First-principles data

r²SCAN+rVV10 predicts that the etch step (*GeH)(*Si)2Si(OH) + HBr(g) → (*GeH)(*Si)2SiBr + H2O(g) (HBr replacing OH) on Si0.5Ge0.5(100), with OH on each dimer's Si and H on its Ge, on alternate sides of the row (at the Si that starts bonded to O at 1.66, Si at 2.35, Si at 2.36 and Ge at 2.47 Å, whose 1.66 Å bond breaks, 1.22 nm² cell) (remark: its k-points omit Γ, so the gap may be too wide; one random arrangement of the alloy) has a highest occupied level of the slab (before the step, relative to vacuum) of -4.73 eV, a lowest unoccupied level of the slab (before the step, relative to vacuum) of -3.24 eV and a highest occupied level of the slab (after the step, with any gaseous product gone, relative to vacuum) of -4.93 eV.
r²SCAN+rVV10 gives the reaction O-Sn(tBu)(NMe2)2* + H2O → O-Sn(tBu)(NMe2)(OH)* + HNMe2 (co-reactant's ligand exchange; following O-H* + Sn(tBu)(NMe2)3 → O-Sn(tBu)(NMe2)2* + HNMe2; the grafted Sn is bonded to one O of the surface) on SiO2(101) (α-cristobalite, 4.9 single silanols/nm²) (1.63 nm² cell) a highest occupied level of the slab (after the step, with any gaseous product gone, relative to vacuum) of -5.73 eV, a lowest unoccupied level of the slab (after the step, with any gaseous product gone, relative to vacuum) of -2.00 eV and a change in the cell's outward dipole (after the step, with any gaseous product gone, from the surface before the step) of -0.11 e Å.
r²SCAN+rVV10 predicts that the reaction Si-H* + InCl3 → Si-InCl2* + HCl (ligand exchange on a hydrogen-ended surface) on Si(100)-(2×1), with one H on each dimer atom (1.18 nm² cell) (remark: its k-points omit Γ, so the gap may be too wide) has a highest occupied level of the slab (before the step, relative to vacuum) of -5.26 eV and a lowest unoccupied level of the slab (before the step, relative to vacuum) of -3.56 eV.
r²SCAN+rVV10 predicts that the etch step (*O)Si(OH)3 + H2O(g) → *OH + Si(OH)4(g) (H2O breaking the last Si-O back bond; once the site has reacted with 2 H2O) on a-Si2N2O (1.7 NH2 nm⁻², 3.4 OH nm⁻², 3.4 NH nm⁻²) (at the Si that starts bonded to O at 1.62, O at 1.63, O at 1.63 and O at 1.68 Å, whose 1.68 Å bond breaks, 1.18 nm² cell) (remark: its edge-sharing tetrahedra may be unusually reactive; one patch of a glass that a learned potential made; one site of one small amorphous model; the product has a lower form; the surface is metastable, as it has a lower form) has a highest occupied level of the slab (after the step, with any gaseous product gone, relative to vacuum) of -5.15 eV, a lowest unoccupied level of the slab (after the step, with any gaseous product gone, relative to vacuum) of -0.78 eV and a change in the cell's outward dipole (after the step, with any gaseous product gone, from the surface before the step) of 0.21 e Å.
r²SCAN+rVV10 predicts that the etch step (*N)2SiF2 + COF2(g) → (*N)SiF3 + *N(COF) (COF2 breaking the Si-N back bond; once the site has reacted with 1 HF; the site also has a dative bond to *NH2) on (0001) surface of β-Si3N4 terminated by F (6.0 nm⁻²) and NH (6.0 nm⁻²) (1.50 nm² cell) (remark: one edge is a state of the slab's back) has a highest occupied level of the slab (before the step, relative to vacuum) of -6.47 eV and a lowest unoccupied level of the slab (before the step, relative to vacuum) of -1.86 eV.
r²SCAN+rVV10 predicts that the etch step *GeF2 + *O + HF(g) + H2O(g) → *GeF2-F + *O-H + H2O(g) (HF splitting its H-F bond over GeF2 and O, with H2O as the proton's relay) on fluorinated rutile GeO2(110) with 5.6 terminal and 5.6 bridging F per nm² (at a site with one Ge that starts bonded to O at 1.84, O at 1.84, O at 1.86, O at 1.86, F at 1.92 and F at 1.92 Å, 1.07 nm² cell) (remark: sensitive to the slab's thickness) has a highest occupied level of the slab (before the step, relative to vacuum) of -9.76 eV and a lowest unoccupied level of the slab (before the step, relative to vacuum) of -7.01 eV.
r²SCAN+rVV10 predicts that a neutral Sb atom on N's site in clean AlN(0001)-2×2 with Al adatoms (1.00 nm² cell) (remark: includes a rearrangement of the surface; its k-points omit Γ, so the gap may be too wide) has a highest occupied level of the slab (with Sb in the second atomic layer, relative to vacuum) of -4.83 eV, a lowest unoccupied level of the slab (with Sb in the second atomic layer, relative to vacuum) of -3.50 eV, a highest occupied level of the slab (with Sb in the fourth atomic layer, relative to vacuum) of -4.36 eV and a lowest unoccupied level of the slab (with Sb in the fourth atomic layer, relative to vacuum) of -3.10 eV.
r²SCAN+rVV10 predicts that the etch step F2(g) → F (on 1 In and 1 O) + F (on 2 In), with the surface's In-O parted (F2 breaking its F-F bond) on bare (111) surface of cubic bixbyite In2O3 (1.78 nm² cell) has a highest occupied level of the slab (before the step, relative to vacuum) of -6.52 eV, a lowest unoccupied level of the slab (before the step, relative to vacuum) of -5.13 eV and a change in the cell's outward dipole (with the products adsorbed, from the surface before the step) of -0.17 e Å.
r²SCAN+rVV10 predicts that the reaction Si-H* + WF6 → Si-WF5* + HF (ligand exchange on a hydrogen-ended surface) on 4H-SiC(0001) with one H adatom on each top-layer Si (0.98 nm² cell) (remark: on the hexagonally stacked one of this polytype's two terraces) has a highest occupied level of the slab (before the step, relative to vacuum) of -6.13 eV, a lowest unoccupied level of the slab (before the step, relative to vacuum) of -3.29 eV and a change in the cell's outward dipole (at the transition state, from the surface before the step) of -0.29 e Å.
r²SCAN+rVV10 predicts that the etch step (*Ge)GeCl3 + Cl2(g) → *GeCl + GeCl4(g) (Cl2 breaking the last Ge-Ge back bond; once the site has reacted with 2 HCl) on Ge(111) with a single hydrogen atom chemisorbed on each first-layer germanium atom (1.25 nm² cell) (remark: its k-points omit Γ, so the gap may be too wide; may include the relief of strain in an etched pit) has a highest occupied level of the slab (after the step, with any gaseous product gone, relative to vacuum) of -4.96 eV and a lowest unoccupied level of the slab (after the step, with any gaseous product gone, relative to vacuum) of -3.44 eV.
r²SCAN+rVV10 predicts that a neutral Sc atom on Al's site in bare AlN(11-20) (1.07 nm² cell) (remark: its k-points omit Γ, so the gap may be too wide) has a highest occupied level of the slab (with Sc in the third atomic layer, relative to vacuum) of -6.06 eV, a lowest unoccupied level of the slab (with Sc in the third atomic layer, relative to vacuum) of -2.05 eV, a highest occupied level of the slab (with Sc in the fourth atomic layer, relative to vacuum) of -6.10 eV and a lowest unoccupied level of the slab (with Sc in the fourth atomic layer, relative to vacuum) of -2.08 eV.
r²SCAN+rVV10 predicts that the reaction O-H* + O-InMe2* → (O)2InMe* + CH4 (later ligand exchange; following O-H* + InMe3 → O-InMe2* + CH4; the grafted In is bonded to one O and one OH of the surface) on hydroxylated monoclinic HfO2(-111), with 2.3 terminal OH and 2.3 bridging OH per nm² (1.31 nm² cell) has a highest occupied level of the slab (after the step, with any gaseous product gone, relative to vacuum) of -6.16 eV, a lowest unoccupied level of the slab (after the step, with any gaseous product gone, relative to vacuum) of -1.94 eV and a change in the cell's outward dipole (after the step, with any gaseous product gone, from the surface before the step) of 0.00 e Å.
r²SCAN+rVV10 gives the reaction O-H* + SiMe4 → O-SiMe3* + CH4 (first ligand exchange) on hydroxylated α-Al2O3(0001), with 15.3 bridging OH per nm² (1.37 nm² cell) a highest occupied level of the slab (before the step, relative to vacuum) of -5.57 eV, a lowest unoccupied level of the slab (before the step, relative to vacuum) of -0.60 eV, a highest occupied level of the slab (after the step, with any gaseous product gone, relative to vacuum) of -4.54 eV and a lowest unoccupied level of the slab (after the step, with any gaseous product gone, relative to vacuum) of -0.58 eV.